Calculated properties

Task: estimate the PBEsol at r²SCAN's lattice result for a gold–hydrogen defect pair (Au_Si–H_i) in diamond cubic elemental silicon (space group Fd-3m, cubic) (charge -1, C1 but nearly Cs symmetry, local vibrational mode: the only one, mainly a stretch of Au-H).
Answer: harmonic frequency calculated in the 64-atom host supercell with one k-point 1787 cm⁻¹

Q: What does r²SCAN+rVV10 give for the band of the antisymmetric deformation of GeH3 bonded to Si (2 modes per cell) at the reacting site after the step GeH4(g) → GeH3* + H* (at the two atoms of one dimer (bare Si and bare Si)) on clean Si0.5Ge0.5(001)-2×1 (cell area 2.5 nm²) (remark: the product may have lower forms)?
A: The intensity-weighted centroid of the harmonic frequencies is 877 cm⁻¹ and the harmonic frequency with H replaced by D is 624 cm⁻¹.